DFT results

A Ga atom (neighbours O at 1.82, 1.86, 1.88 and 1.92 Å; nearest metal Zn at 2.94 Å; 3.13 Å from the defect) at interstitial H (charge +1; as a hydroxyl; nearest metals Ga at 2.4 Å, Zn at 2.6 Å, Ga at 2.6 Å, Zn at 3.1 Å and Ga at 3.1 Å) in amorphous Ga-Zn mixed oxide with a molar Ga-to-Zn ratio of 5:1 was studied in r2SCAN ΔSCF (remark: not checked against measurements; a learned potential made the glass; includes a lasting rearrangement of the glass; without the cell's charged background, about 0.2 eV higher per unit of positive charge), where its Ga 2p BE shift vs. mean Ga BE of the defect-free film equals 0.27 eV.

A Ga atom (neighbours O at 1.84, 1.90 and 1.94 Å; H at 1.53 Å; nearest metal Ga at 3.02 Å; 1.53 Å from the defect) at an O vacancy holding one H (charge -1; as H on metal; the missing O was bonded to 3 Ga; nearest metals Ga at 1.6 Å, In at 2.2 Å, Ga at 2.3 Å, Ga at 2.9 Å and Ga at 3.4 Å) in amorphous In-Ga oxide (In:Ga = 1:2) was studied in r2SCAN ΔSCF (remark: not checked against measurements; a learned potential made the glass; metals trap two of the electrons, and in HSE06 such forms are almost never as stable as charge +1; without the cell's charged background, about 0.2 eV higher per unit of positive charge), where its Ga 2p BE shift vs. mean Ga BE of the defect-free film equals -0.35 eV.

Within r2SCAN ΔSCF, a Ga atom (neighbours O at 1.86, 1.87 and 1.98 Å; H at 1.54 Å; nearest metal Ga at 2.83 Å; 1.54 Å from the defect) at interstitial H (charge -1; as H on metal; nearest metals Ga at 1.5 Å, Ga at 3.3 Å, Zn at 3.3 Å, Ga at 3.3 Å and Ga at 3.4 Å) in amorphous Ga-Zn mixed oxide with a molar Ga-to-Zn ratio of 2:1 (remark: not checked against measurements; a learned potential made the glass; usually not the lowest form at this charge; includes a lasting rearrangement of the glass; without the cell's charged background, about 0.2 eV higher per unit of positive charge) is found to have a Ga 2p BE shift vs. mean Ga BE of the defect-free film of -0.01 eV.

A Ga atom (with a share of the trapped electrons; neighbours O at 1.88, 1.96 and 2.01 Å; nearest metal Ga at 2.50 Å; 3.27 Å from the defect) at interstitial H (charge -1; as a hydroxyl; nearest metals Ga at 2.4 Å, Ga at 2.4 Å, Ga at 2.5 Å, Ga at 3.0 Å and Ga at 3.2 Å) in amorphous Ga<sub>2</sub>O<sub>3</sub> (a-Ga<sub>2</sub>O<sub>3</sub>) was studied in HSE06 ΔSCF on r2SCAN geometries (remark: not checked against measurements; a learned potential made the glass; metals trap two of the electrons; without the cell's charged background, about 0.2 eV higher per unit of positive charge), where its Ga 2p BE shift vs. mean Ga BE of the defect-free film equals -0.75 eV.